Computed values

HSE06 hybrid DFT gives nitrogen vacancy near the Al2SiO5/GaN(0001) interface (0.8 Å into the GaN from interface 2, the N face, (000-1), of GaN against Al2SiO5, at a site bonded to 3 Ga + 1 Si) (remark: one site in one model; a metastable level; includes a wider rearrangement of the stack; this method missed its lab check) an E_t − E_v (+2/+1), a-Al2SiO5 of 1.65 eV and a trap depth below the conduction band of amorphous Al2SiO5, +2/+1 transition of 4.06 eV.